Computed values

HSE06 predicts that cubic BaFeO₃ has a DOS within ~0.4 eV of EF of 0.098 states/eV per atom, a DOS spin polarization near EF of 93.76 % and a largest on-site spin moment of 3.727 μ_B.